Formula	Space group	System	Theory	Remark	Result
Al₂SnS	I4̄2d, no. 122	-	DFT-HSE06	-	CBM effective mass 0.32 m_0
Zr2Ta2Ge3	C2/m	-	r2SCAN-L	-	near-Fermi-level density of states (DOS, window half-width ≈ 0.2 eV) 0.418 states/eV per atom
C₅As₄	R3c, no. 161	-	HSE06+D3(BJ)	-	calculated smallest direct gap 2.735 eV; hole eff. mass (directional harmonic avg.) 0.916 m_0
Pb₄GeSe₃Te₂	R3̄m, no. 166	-	r2SCAN+rVV10	-	enthalpy of formation -0.47 eV atom⁻¹
Rh₇Ag	Fm3̄m, no. 225	-	LDA+SOC	-	incompressibility 288 GPa
Sc2AsSb	R-3m	P2/m order with 50% unlike pairs	DFT-PBEsol	-	near-Fermi-level density of states (DOS, window half-width ≈ 0.4 eV) 0.226 states/eV per atom; ΔE relative to the R3̄m configuration 0.000 meV per atom
Nb₂PbC	P6₃/mmc, no. 194	-	PET-OMAD-S (machine-learned potential)	-	enthalpy of formation -0.37 eV atom⁻¹
CIn₄Cl₆O	R3m, no. 160	pressure: 1 GPa	GW (G0W0 from HSE06)	-	calculated band-gap energy 3.69 eV
AlB₃As₄	R3m, no. 160	-	GFN1-xTB (tight binding)	-	near-Fermi-level density of states (DOS, window half-width ≈ 0.2 eV) 0.046 states/eV per atom
In2TeS	Ima2	+2.4% biaxial strain in the (001) plane	DFT-PBEsol	-	atomic volume 28.6 Å3/atom
WSSe	R3m, no. 160	-	HSE06+D3	-	atomic volume 19.1 Å3/atom
HfOBr₂	R3m, no. 160	pressure: 0.5 GPa	HSE03	-	calculated smallest direct gap 3.231 eV
SrPtBr₆	R3̄, no. 148	fixed SrNiBr₆ cell	DFT-HSE06	-	incompressibility 29 GPa
ZnTl₃AsSe₄	P1, no. 1	fixed ZnIn₃AsSe₄ cell	DFT (LDA)	doubtful: the gap is so narrow that the bands may be crossed or inverted	calculated band-gap energy 0.09 eV
paratellurite (TeO₂)	-	uniaxial strain ∥ [001]: +2%, transverse dimensions constant	TM	-	strain energy 1.480 meV per atom; uniaxial stress (+ tensile, − compressive) 1.937 GPa
Zn₂CdS₃	Cmc2₁, no. 36	-	DFT-r2SCAN	-	hole eff. mass (directional harmonic avg.) 0.462 m_0
MgZrPd₂	P6₃/mmc, no. 194	-	DFT-HSE06	without LO-TO splitting	highest phonon wavenumber at q = 0 (without LO–TO splitting) 314 1/cm
MgMnCu₄Zn₂	P4/mmm, no. 123	(100) biaxial strain, ε = +1.5%	DFT-r2SCAN	-	c 6.168 Å; ρ_calc 7.167 g/cm^3; average nearest-neighbor distance 2.560 Å; smallest first-neighbour distance of manganese 2.553 Å; longest Mn–X distance (X = first-shell neighbor) 2.582 Å
Rb2MoOCl5	I4mm	on the lattice of Cs2MoOCl5	DFT-HSE06	-	magnetic moment 0.11 Bohr magnetons per atom
NaLuTe₂	R3̄m, no. 166	-	vdW-DF-C09	-	incompressibility 32 GPa
Cd₂GeSe₄	Aem2, no. 39	-	DFT-HSE06	-	calculated band-gap energy 0.54 eV
MgNbCu4	F-43m	-	PET-OMAD-S (machine-learned potential)	-	enthalpy of formation 0.05 eV atom⁻¹
Mg₃La₄Sn	R3̄m, no. 166	-	N12-SX	-	near-Fermi-level density of states (DOS, window half-width ≈ 0.2 eV) 0.689 states/eV per atom
PdTeO3	P21/m	+2% biaxial strain in the (001) plane	r2SCAN+rVV10	-	longest Te–X distance (X = first-shell neighbor) 1.961 Å; εzz (z normal to the (001) plane) -1.767 %
InGa₂Al₃As₆	P3m1, no. 156	fixed InGa₂Al₃P₆ cell	PET-OMat-S (machine-learned potential)	-	incompressibility 103 GPa
Mg₃Cd₃S₄Se₂	P3m1, no. 156	(0001) biaxial strain, ε = -1.5%	DFT-r2SCAN	-	atomic volume 24.7 Å3/atom
MgSc₂N	P6₃/mmc, no. 194	(0001) biaxial strain, ε = -3%	DFT-r2SCAN	-	near-Fermi-level density of states (DOS, window half-width ≈ 0.2 eV) 0.933 states/eV per atom; ⟨σ∥⟩ (tension positive) -7.647 GPa
In₃AlP₂Sb₂	P3m1, no. 156	-	DFT-PBEsol	-	enthalpy of formation -0.11 eV atom⁻¹
C16H8Br8GaS4Se8	C2/c	-1% uniaxial strain along [001]	DFT (LDA)	-	near-Fermi-level density of states (DOS, window half-width ≈ 0.4 eV) 0.072 states/eV per atom
TiCo₅	Cm, no. 8	(010) biaxial strain, ε = +0.75%	DFT-PBEsol	-	longest Ti–X distance (X = first-shell neighbor) 2.580 Å; εzz (z normal to the (010) plane) -0.809 %
Co₂PtCu₈	C2/m, no. 12	-	EAM (force field)	without LO-TO splitting	highest phonon wavenumber at q = 0 (without LO–TO splitting) 283 1/cm
Rh10SiGe5	Pm	-	DFT-HSE06	-	calculated band-gap energy 0.00 eV